Simulation summary

We ran GGA-PBE on Cs$_{2}$SiAsP (Ima2, No. 46) (remark: doubtful: it includes the strain energy of another functional's geometry) and found that its energy of mixing from Cs2SiP2 and Cs2SiAs2 in the Ibam structure is 2.629 meV/atom.